MnCuNaTeSe [P3m1, #156] / SOGGA / total magnetic moment per atom 0.99 μB per atom